First-principles data

Crystal; Space group; Functional; Remark; ΔH_f [eV per atom]; experiment
Bi2Ca3Ba2O2; P-4m2; WC; -; -1.84; -
Zn3Pt6Mo2Cr; Cmmm; r²SCAN; not the ground state; -0.47; -
HfCu4Al3; P4/mmm; GGA-PBEsol; -; -0.25; -
Sn3Pb5O12; P1; MACE-MPA-0 (machine-learned potential); -; -1.37; -
NiAuIrTa; I-4m2; GGA-PBEsol; -; -0.32; -
Be4Te3O; P-43m; GGA-PBEsol; -; -0.58; -
NbTiSi; P4/nmm; LDA; -; -0.58; -
Al3GaN3P; Amm2; HSE06; -; -0.83; -
NbGaCa2O6; I4/m; r²SCAN; -; -2.94; -
ZnY2F8; C2/m; r²SCAN; -; -3.93; -
Bi4Se3; R-3m; rMS-RPBEl; doubtful: it includes the strain energy of another functional's geometry; -0.18; -
Ga3GeCN3; Pm; AM05; doubtful: it includes the strain energy of another functional's geometry; -0.35; -
ReCaF6; R-3; optB88-vdW; doubtful: it includes the strain energy of another functional's geometry; -2.91; -
MgHg4Se4Te; Imm2; MACE-MPA-0 (machine-learned potential); -; -0.37; -
Cd2Pb2SeSTe2; Pm; N12; -; -0.31; -
beta-ZrBaP2O8; -; SCAN; -; -3.17; -
Hg4Cd2STe5; P3m1; r2SCAN+rVV10+SOC; -; -0.29; -
PbMn3; P4mm; HSE06; -; 0.10; -
MgHg2TeSSe; P21; PET-MAD-S 1.6 (machine-learned potential); -; -0.61; -
VReS3Se; P3m1; LDA; -; -0.74; -
Na2HgSiS2Se2; C2; r²SCAN; -; -0.85; -
Cu3ScY2O6; C2/m; vdW-DF2; doubtful: it includes the strain energy of another functional's geometry; -2.70; -
In2B5N6P; R3m; r²SCAN; -; -0.12; -
ε-InSe; -; r2SCAN+D4; -; -0.67; InSe (phase not stated): formation enthalpy = -28.2 kcal/mol (298 K, combustion calorimetry)
Ga2Ba2O5; Imma; MACE-MPA-0 (machine-learned potential); -; -2.35; -
RbLiMgTe2; I-4m2; GGA-PBEsol; -; -1.03; -
In5PAs3Sb; Imm2; SCAN+rVV10; -; -0.24; -
Y3Au3Ag3Al2Ga; Imm2; r2SCAN+SOC; doubtful: it includes the strain energy of another functional's geometry; -0.57; -
Ba2CdBi2; Cmc21; GGA-PBEsol; -; -0.79; -
Heusler SnCuRh2; Fm-3m; GGA-PBEsol; -; -0.36; -
TaSiCSn; R3m; r²SCAN; -; 0.72; -
ZrSi2N4; R3m; rVV10; doubtful: it includes the strain energy of another functional's geometry; -0.86; -